Simulation summary

compound; symmetry; case; theory; remark; enthalpy of formation [eV atom⁻¹]; expt.
Nb2Ti2C3; #12; -; GAM; doubtful: it includes the strain energy of another functional's geometry; -0.24; -
MgNi5As; #123; -; r²SCAN; -; -0.15; -
Al4Fe3; #139; -; r²SCAN; -; -0.18; -
Ca2TaPt4Si3; P-4m2; -; optB86b-vdW; doubtful: it includes the strain energy of another functional's geometry; -0.85; -
BiInAg4; #216; -; HSE; -; 0.01; -
Pb2Pd4Mg3; #164; -; GGA-PBEsol; -; -0.45; -
Mo2Cr3Fe; R-3m; -; optPBE-vdW; doubtful: it includes the strain energy of another functional's geometry; 0.08; -
InLaH6; #166; -; RPA@r2SCAN; -; 0.08; -
HgZn5S5Se; P3m1; -; GGA-PBEsol; -; -0.66; -
MoZrTi2Te8; #10; -; DFT-LDA; doubtful: it includes the strain energy of another functional's geometry; -0.54; -
CoAgNi6; P2/m; -; GGA-PBEsol; -; 0.16; -
InAlZnS2Te2; #5; -; DFT-LDA; doubtful: it includes the strain energy of another functional's geometry; -0.60; -
Fe3V; #221; -; MACE-MPA-0 (machine-learned potential); -; -0.05; -
Hf4AuZnC2; P-6m2; -; MACE-MPA-0 (machine-learned potential); -; -0.70; -
ordered WSi1.5Ge0.5; #38; -; PET-OMAD-S (machine-learned potential); -; -0.32; -
TaSc4P5; #71; -; r2SCAN-L; doubtful: it includes the strain energy of another functional's geometry; -1.42; -
Ni2Pt2Al5Si3; Fmm2; -; PET-OMat-S (machine-learned potential); -; -0.61; -
GaIrTi; #194; -; rSCAN; -; -0.77; -
V2Ir3Ag; P4/mmm; -; PET-OMAD-S (machine-learned potential); -; -0.25; -
ordered Ga0.25Al0.75Sb0.25P0.25As0.5; #44; ordered, space group Imm2, 50% unlike pairs; BEEF-vdW; doubtful: it includes the strain energy of another functional's geometry; -0.35; -
ordered Y2Hf1.5Zr1.5O9; #8; -; MACE-MPA-0 (machine-learned potential); -; -3.51; -
Hf3PtS4Te4; P2/m; -; rev-vdW-DF2; -; -0.91; -
Al2Ga2BaO7; #155; -; GGA-PBEsol; -; -2.35; -
CuGeF6; P3; -; r²SCAN; -; -2.24; -
ordered Ge0.6Sn0.4S0.6Se1.4; #156; -; r2SCAN+rVV10; -; -0.28; -
Al4Cu2Co; #166; -; SevenNet-0 (machine-learned potential); -; -0.19; -
WSi2; Pnma; -; r²SCAN; -; -0.31; WSi2 (C11 tetragonal, I4/mmm): formation enthalpy = -22 kcal/mol
Ni2In-type SrH2; -; -; GGA-PBEsol; -; -0.56; SrH2 (Pnma): formation enthalpy = -180.3 kJ/mol (298 K)
Zn3Cd3S2Se4; #156; -; SevenNet-0 (machine-learned potential); -; -0.66; -
Hf2Au4Cd3; P-3m1; -; SOGGA; -; -0.33; -
BiCuTe2; #122; -; DFT-LDA; -; 0.14; BiCuTe2 (phase not stated): formation enthalpy = -61.3 kJ/mol (298 K, EMF)
SrNi3B; Imma; -; HSE; -; -0.17; -